DFT results

HSE06+D3(BJ) gives neutral interstitial argon in niobium vanadium iodide (NbVI₆) in P3̄1m (24 atoms/cell) a calculated widest gap near the Fermi level of 0.856 eV, a calculated gap between filled and empty levels of 0.856 eV, a net spin moment of the cell of 6 μB and a largest spin moment on one atom of 2.628 μB.

HSE06 gives lanthanum bismuth oxide (La₃BiO₃) in C2/m a calculated widest gap near the Fermi level of 1.057 eV and a calculated gap between filled and empty levels of 1.057 eV.

LDA gives Zr₂VCN₂ in P3m1 a density of states within about 0.4 eV of the Fermi level of 0.438 states/eV per atom.

HSE06 predicts that Ta substituting for Sc (next to 2 Hf, 9 Sc and 1 Zr) in Sc8Hf2Zr in P-1 (1 in 24) has a substitution energy of 0.3 eV.

HISS predicts that a free-standing 2D crystal of boron monoselenide in Fmm2 (4-layer) has a calculated band gap of 3.5 eV.

r2SCAN+SOC gives the (111) surface of ceria (CeO2) in Fm-3m (15.6 Å film) a surface energy of 0.9 J/m². Experimentally, CeO2 (Fm-3m) has a mean surface energy of 1.16 J/m² (surface enthalpy, anhydrous surface, averaged over facets, calorimetry on nanoparticles).

SCAN+rVV10 gives a (001)-oriented surface of rubidium thallium gold iodide (RbTlAu₂I₄) in I222 (4.3 Å thick film) an electron affinity of 2.9 eV.

r2SCAN+SOC predicts that magnesium substituting for silicon in tantalum disilicide in P3₂12 (1 in every 18 substituted) has a density of states within about 0.4 eV of the Fermi level of 0.266 states/eV per atom.